Computed values

formula & space group & system & method & remark & CBM effective mass [m_0] \\
\hline
α-elemental nitrogen & Pa$\bar{3}$, cubic & 0.5 GPa & r²SCAN+D3(BJ) & doubtful: the pseudopotential, basis or grid may have caused an error & 1.50 \\
C$_{7}$H$_{5}$NS$_{5}$ & P$\bar{1}$, triclinic & - & r²SCAN+D4 & doubtful: the cells may differ in a second way, such as a distortion that only some of them made, so their differences needn't come from the stated change & 1.63 \\
Fr$_{3}$RbCu$_{4}$ & Pmmm, orthorhombic & - & TASK & - & 0.27 \\
LiIn$_{5}$S$_{4}$Se$_{4}$ & P$\bar{4}$2m, tetragonal & uniaxially strained by +1% along [110] & PBEsol & - & 0.14 \\
Cs2Na2NiPdSe4 & Pmm2 & - & r²SCAN+rVV10 & - & 0.61 \\
LuAlTa$_{2}$N$_{4}$O$_{2}$ & Fmm2, orthorhombic & - & HSE06 & - & 0.33 \\
CaTiBr$_{5}$ & C2/c, monoclinic & - & HISS & doubtful & 2.81 \\
C$_{6}$H$_{8}$N$_{2}$O$_{2}$ & P2$_{1}$/c, monoclinic & under biaxial strain of +2.4% in the (001) plane & optB88-vdW & doubtful: the cell may not be fully relaxed & 2.92 \\
RbGeBiI$_{6}$ & P312, trigonal & - & r²SCAN & - & 0.61 \\
tungsten(IV) selenide (WSe$_{2}$) & P$\bar{6}$m2, hexagonal & 0.5 GPa & r²SCAN+rVV10 & - & 0.51 \\
C$_{18}$H$_{16}$N$_{2}$O$_{4}$ & P$\bar{1}$, triclinic & 4.5 GPa & HSE06+D3(BJ) & - & 2.29 \\
GaAsS4 & I-4 & - & LDA & - & 0.56 \\
AgCdF3 & Pm-3m & - & PBEsol & - & 0.42 \\
delafossite ScCuO$_{2}$ & R$\bar{3}$m, rhombohedral & - & r²SCAN & - & 0.70 \\
Bi2Ge2O7 & Fd-3m & +1.2% uniaxial strain along [001] & PBEsol & - & 0.57 \\
InGa$_{2}$Al$_{3}$As$_{6}$ & P3m1, trigonal & uniaxially strained by -1.6% along [11$\bar{2}$0] & r²SCAN & - & 0.16 \\
Bi6O8Te & R-3 & - & PBEsol+D3(BJ) & - & 0.56 \\
AgCNS & C2/c, monoclinic & under biaxial strain of -1.5% in the (100) plane & r²SCAN & - & 0.77 \\
Pb$_{2}$CdBeS$_{4}$ & P3m1, trigonal & - & r²SCAN+rVV10 & - & 1.00 \\
BeZn3S3Se & P3m1 & - & LDA & - & 0.19 \\
Na$_{2}$TlInBr$_{4}$ & Imma, orthorhombic & - & HSE06 & - & 0.51 \\
C6H8Br2N2Ni & P2/c & on the lattice of C6H8Cl2N2Ni & LDA & - & 1.73 \\
C$_{2}$F$_{3}$N & Cmc2$_{1}$, orthorhombic & 3 GPa & mBEEF & - & 2.04 \\
Zr$_{4}$N$_{2}$O$_{5}$ & I4cm, tetragonal & - & HISS & - & 0.77 \\